Computed values

Q: What does r²SCAN give for a (110) film of Ta3W (about 9 Å thick, with Mo for the outermost W)?
A: The density of states within about 0.2 eV of the Fermi level is 0.959 states/eV per atom.